Calculated properties

Task: estimate the r2SCAN+SOC result for a neutral missing N atom (site 1 of 4) in monoclinic Zr3Nb2CN4 [Cm] (30-atom supercell, referenced to the pure elements) (remark: doubtful: it includes the strain energy of another functional's geometry).
Answer: formation energy 2.48 eV

Q: What does SevenNet-0 (machine-learned potential) give for a neutral missing W atom in tetragonal Ta2WCo9 [P4/mmm] (48-atom supercell, referenced to the pure elements)?
A: The formation energy is 1.69 eV.

Q: What does r2SCAN+D3(BJ) give for a neutral missing Hg atom (site 3 of 3) in rhombohedral Hg3ZnSe2Te2 [R3m] (32-atom supercell, referenced to the pure elements) (remark: doubtful)?
A: The formation energy is 1.06 eV.

Task: estimate the GGA-PBEsol result for a neutral Ca antisite on the Cd site in trigonal CaH2CdO2Cl2 [P3m1] (32-atom supercell, referenced to the pure elements).
Answer: formation energy -4.27 eV

Q: What does r²SCAN give for a neutral missing Te atom (site 2 of 2) in monoclinic Cd2SeTe [Cm] (32-atom supercell, referenced to the pure elements)?
A: The formation energy is 2.60 eV.

Q: What does r²SCAN give for a neutral Rh vacancy in Li2RhGa [F-43m] (32-atom cell, from the pure elements)?
A: The formation energy is 1.29 eV.

Task: estimate the SCAN+rVV10 result for a neutral missing O atom (2-fold site) in monoclinic K2Hg2SO3Cl4 [P21/m] (24-atom supercell, referenced to the pure elements) (remark: doubtful: it includes the strain energy of another functional's geometry).
Answer: formation energy 2.69 eV

Task: estimate the GGA-PBEsol result for a neutral missing Zn atom (site 2 of 2) in hexagonal TiVZn6 [P-6m2] (24-atom supercell, referenced to the pure elements) (remark: doubtful).
Answer: formation energy 1.59 eV

Task: estimate the GGA-PBEsol result for a neutral missing Pt atom (site 4 of 4) in tetragonal Pt9AuCu2 [P4/mmm] (48-atom supercell, referenced to the pure elements).
Answer: formation energy 1.35 eV

Q: What does GGA-PBEsol give for the neutral Ga self-interstitial in trigonal Ga6N4PAs [P3m1] (36-atom supercell, referenced to the pure elements) (remark: doubtful: the cell, or its vacuum, may be too small for this result)?
A: The formation energy is 1.30 eV.

Task: estimate the r²SCAN result for a neutral missing W atom in monoclinic TaWO4 [Cm] (36-atom supercell, referenced to the pure elements) (remark: doubtful: it includes the strain energy of another functional's geometry).
Answer: formation energy 3.84 eV

Q: What does SevenNet-l3i5 (machine-learned potential) give for a neutral missing Sc atom in monoclinic Sc2C3N6 [C2/m] (33-atom supercell, referenced to the pure elements)?
A: The formation energy is 7.69 eV.

Q: What does MACE-MPA-0+D3(BJ) (machine-learned potential) give for a neutral missing P atom (site 3 of 5) in monoclinic In4Ga2P5As [Cm] (36-atom supercell, referenced to the pure elements)?
A: The formation energy is 1.44 eV.

Q: What does r²SCAN give for a neutral missing Ir atom (8-fold site) in tetragonal Y5Ir4In [P4/mmm] (40-atom supercell, referenced to the pure elements)?
A: The formation energy is 1.34 eV.

Task: estimate the SevenNet-l3i5 (machine-learned potential) result for a neutral Si-on-Co antisite in Sr2RuCoSi2 [P-4m2] (24-atom cell, from the pure elements).
Answer: formation energy 0.37 eV

Task: estimate the r²SCAN result for a neutral Hf antisite on the In site in hexagonal Hf6PtIn2 [P-62m] (27-atom supercell, referenced to the pure elements).
Answer: formation energy 0.86 eV

Q: What does optB88-vdW give for a neutral Al vacancy (site 2 of 7) in GaAl7Sb8 [P1] (48-atom cell, from the pure elements) (remark: doubtful: it includes the strain energy of another functional's geometry)?
A: The formation energy is 2.56 eV.

Q: What does r²SCAN give for the neutral Se self-interstitial in orthorhombic Pb8S5Se3 [Pmm2] (32-atom supercell, referenced to the pure elements)?
A: The formation energy is 1.61 eV.

Task: estimate the GGA-PBEsol result for a neutral In antisite on the Co site in cubic InCoSb [F-43m] (24-atom supercell, referenced to the pure elements).
Answer: formation energy 1.52 eV

Q: What does PET-OMat-S (machine-learned potential) give for a neutral Pd vacancy (next to 1 Au, 8 Pd and 3 Sb) in Pd6AuSb2 [C2/m] (36-atom cell, from the pure elements)?
A: The formation energy is 0.85 eV.

Task: estimate the HSE06 result for a neutral interstitial Cu atom in trigonal CdTiTeO6 [P312] (27-atom supercell, referenced to the pure elements) (remark: doubtful: it includes the strain energy of another functional's geometry).
Answer: formation energy 2.27 eV

Task: estimate the rev-vdW-DF2 result for a neutral missing Ba atom in rhombohedral BaZrP2 [R-3m] (28-atom supercell, referenced to the pure elements) (remark: doubtful: it includes the strain energy of another functional's geometry).
Answer: formation energy 3.94 eV

Q: What does PET-OMat-S (machine-learned potential) give for a neutral Au vacancy (next to 1 Zn) in Ba6PtAu2Zn [R3] (30-atom cell, from the pure elements)?
A: The formation energy is 1.41 eV.

Task: estimate the PBEsol+D3 result for a neutral missing Li atom in monoclinic NaLi2LaBi2 [C2/m] (24-atom supercell, referenced to the pure elements) (remark: doubtful: it includes the strain energy of another functional's geometry).
Answer: formation energy 1.45 eV

Task: estimate the r²SCAN result for a neutral missing Ni atom (8-fold site) in triclinic Ni3Si4 [P-1] (35-atom cell, Ni-rich growth conditions).
Answer: formation energy 2.38 eV

Q: What does r²SCAN give for a neutral missing Ga atom (site 1 of 3) in rhombohedral InGa3Al3N7 [R3m] (42-atom supercell, referenced to the pure elements)?
A: The formation energy is 7.19 eV.

Task: estimate the HSE06 result for a neutral Rh-on-Te antisite (site 1 of 3) in Rh3PtTe8 [C2/m] (36-atom cell, from the pure elements) (remark: doubtful: it includes the strain energy of another functional's geometry).
Answer: formation energy 2.64 eV

Task: estimate the BEEF-vdW result for a neutral Sc antisite on the In site (10-fold site) in hexagonal Sc3Co2In4 [P-6] (27-atom supercell, referenced to the pure elements) (remark: doubtful: it includes the strain energy of another functional's geometry).
Answer: formation energy -0.09 eV

Task: estimate the MACE-MPA-0 (machine-learned potential) result for a neutral Nb antisite on the Sn site (4-fold site) in tetragonal Nb4Pt5Sn5 [I-4] (28-atom supercell, referenced to the pure elements).
Answer: formation energy 2.56 eV

Q: What does HSE06 give for a neutral missing Si atom in orthorhombic Zr3Co4Ge2Si2 [Immm] (33-atom supercell, referenced to the pure elements) (remark: doubtful: it includes the strain energy of another functional's geometry)?
A: The formation energy is 4.55 eV.

Q: What does LDA give for a neutral Bi-on-Ca antisite (9-fold site) in Ca5Si2Bi [Fmmm] (32-atom cell, from the pure elements) (remark: doubtful: it includes the strain energy of another functional's geometry)?
A: The formation energy is 1.06 eV.

Task: estimate the r²SCAN result for a neutral Zr antisite on the Fe site in tetragonal CaZrFe4Si4 [P4/mmm] (40-atom supercell, referenced to the pure elements) (remark: doubtful: the cell isn't fully relaxed).
Answer: formation energy 0.81 eV